## tetragonal Cu2CaGe2 (space group I4/mmm, tetragonal)
PBEsol results
mean density of states in a window of roughly ±0.2 eV centred on E_F: 0.306 states/eV per atom
Drude plasma energy ħω_p averaged over directions: 6.043 eV
bare in-plane plasma frequency ω_p,ab: 5.456 eV
Drude plasma energy ħω_p along the c axis: 7.073 eV
mean ρ_0 × λ over crystal directions: 12.18 10⁻¹⁶ Ω m²
(ρλ)_ab: 14.43 10⁻¹⁶ Ω m²

## orthorhombic Al5Ti3 (space group Cmmm, orthorhombic)
GAM results
mean density of states in a window of roughly ±0.2 eV centred on E_F: 0.686 states/eV per atom

## orthorhombic Al3Cu5 (space group Cmmm, orthorhombic)
PBEsol results
mean density of states in a window of roughly ±0.2 eV centred on E_F: 0.228 states/eV per atom

## orthorhombic Pd3PtTi2 (space group Pmm2, orthorhombic)
r²SCAN results
remark: doubtful: it relaxed to a cell whose proportions differ from the given one's by over 8%
mean density of states in a window of roughly ±0.2 eV centred on E_F: 0.510 states/eV per atom

## Mg3GaN (space group Pm-3m)
r²SCAN results
mean density of states in a window of roughly ±0.2 eV centred on E_F: 0.283 states/eV per atom
Hill-averaged shear modulus G_H: 59.08 GPa
aggregate Young's modulus Y (VRH): 143.0 GPa
C11: 144.3 GPa
C12: 51.38 GPa
C44: 69.38 GPa

## triclinic ScO2 (space group P-1, triclinic), +3% [001] uniaxial strain
r2SCAN+D3(BJ) results
mean density of states in a window of roughly ±0.2 eV centred on E_F: 0.303 states/eV per atom
strain energy: 4.172 meV per atom
tension-positive uniaxial stress: 4.121 GPa

## YSc2InN (space group P4/mmm), +1.5% uniaxial strain along [110]
HSE06 results
mean density of states in a window of roughly ±0.2 eV centred on E_F: 0.406 states/eV per atom
strain energy: 2.956 meV per atom
tension-positive uniaxial stress: 3.239 GPa

## orthorhombic V3WN4 (space group Pmm2, orthorhombic)
LDA results
mean density of states in a window of roughly ±0.2 eV centred on E_F: 0.334 states/eV per atom

## NbMo3CN3 (space group P3m1)
PBEsol results
mean density of states in a window of roughly ±0.2 eV centred on E_F: 0.320 states/eV per atom
Hill-averaged shear modulus G_H: 252.1 GPa
aggregate Young's modulus Y (VRH): 615.4 GPa
C11: 637.5 GPa
C12: 197.7 GPa
C13: 207.2 GPa

## tetragonal PbRhIrTi (space group I-4m2, tetragonal)
HSE06 results
mean density of states in a window of roughly ±0.2 eV centred on E_F: 0.086 states/eV per atom
Hill-averaged shear modulus G_H: 85.62 GPa
aggregate Young's modulus Y (VRH): 226.4 GPa
C11: 282.3 GPa
C12: 181.2 GPa
C13: 155.9 GPa

## B1 InAs, -1.5% [110] uniaxial strain
r2SCAN+D3(BJ) results
mean density of states in a window of roughly ±0.2 eV centred on E_F: 0.519 states/eV per atom
Fermi-surface average of v_F: 8.037 10⁵ m/s
strain energy: 1.608 meV per atom
tension-positive uniaxial stress: -1.435 GPa

## cubic RhIrHf2 (space group Fm-3m, cubic), using the Y2IrRh cell parameters
rMS-RPBEl results
mean density of states in a window of roughly ±0.2 eV centred on E_F: 0.921 states/eV per atom
Fermi-surface average of v_F: 4.429 10⁵ m/s

## SrCu2Ga3 (space group P6/mmm), on the lattice of SrPd2Ga3
PBEsol results
mean density of states in a window of roughly ±0.2 eV centred on E_F: 0.303 states/eV per atom
Drude plasma energy ħω_p averaged over directions: 6.065 eV
bare in-plane plasma frequency ω_p,ab: 6.034 eV
Drude plasma energy ħω_p along the c axis: 6.127 eV
mean ρ_0 × λ over crystal directions: 12.78 10⁻¹⁶ Ω m²
(ρλ)_ab: 12.78 10⁻¹⁶ Ω m²

## cubic Zn4Te3O (space group P-43m, cubic)
OFR2 results
remark: doubtful
mean density of states in a window of roughly ±0.2 eV centred on E_F: 0.255 states/eV per atom

## monoclinic MoW4Nb (space group C2/m, monoclinic), -1.5% [010] uniaxial strain
r²SCAN results
mean density of states in a window of roughly ±0.2 eV centred on E_F: 0.374 states/eV per atom
strain energy: 3.827 meV per atom
tension-positive uniaxial stress: -5.021 GPa

## tetragonal AlNiCo2 (space group P4/mmm, tetragonal), -2% [110] uniaxial strain
HSE06 results
mean density of states in a window of roughly ±0.2 eV centred on E_F: 0.270 states/eV per atom
DOS spin polarization near E_F: 2.09 %
max. atomic spin moment m_s: 1.978 μ_B
strain energy: 5.720 meV per atom
tension-positive uniaxial stress: -8.148 GPa

## tetragonal WGe2 (space group I4/mmm, tetragonal), +2% biaxial strain in (001), no Poisson relaxation
PBEsol results
mean density of states in a window of roughly ±0.2 eV centred on E_F: 0.285 states/eV per atom
Fermi-surface average of v_F: 4.291 10⁵ m/s
strain energy: 16.74 meV per atom
average in-plane normal stress (+ tensile, − compressive): 8.548 GPa

## ZrIrCuZn (space group I-4m2), on the lattice of ZrIrPtZn
BEEF-vdW results
mean density of states in a window of roughly ±0.2 eV centred on E_F: 0.637 states/eV per atom
Fermi-surface average of v_F: 2.975 10⁵ m/s

## hexagonal TiTe2 (space group P63/mmc, hexagonal)
rVV10 results
mean density of states in a window of roughly ±0.2 eV centred on E_F: 0.838 states/eV per atom

## tetragonal Sn2NiBaGe (space group I4mm, tetragonal)
PBEsol results
mean density of states in a window of roughly ±0.2 eV centred on E_F: 0.340 states/eV per atom
Hill-averaged shear modulus G_H: 41.74 GPa
aggregate Young's modulus Y (VRH): 104.3 GPa
C11: 122.7 GPa
C12: 41.06 GPa
C13: 44.17 GPa

## trigonal AgCo2Ru (space group P3m1, trigonal), pressure: 9 GPa
LAK results
remark: doubtful: the run may have ended in a false, metastable or unconverged electronic or spin state
mean density of states in a window of roughly ±0.2 eV centred on E_F: 0.837 states/eV per atom
Fermi-surface average of v_F: 3.187 10⁵ m/s
DOS spin polarization near E_F: -30.43 %
max. atomic spin moment m_s: 1.995 μ_B

## orthorhombic MgYLa2 (space group Pmmm, orthorhombic)
HSE06 results
mean density of states in a window of roughly ±0.2 eV centred on E_F: 0.814 states/eV per atom
Fermi-surface average of v_F: 3.584 10⁵ m/s

## tetragonal GaRh2CaSi (space group I4mm, tetragonal)
HISS+SOC results
mean density of states in a window of roughly ±0.2 eV centred on E_F: 0.277 states/eV per atom

## cubic Re3Ir (space group Pm-3m, cubic)
vdW-DF-cx results
mean density of states in a window of roughly ±0.2 eV centred on E_F: 0.758 states/eV per atom
Fermi-surface average of v_F: 5.555 10⁵ m/s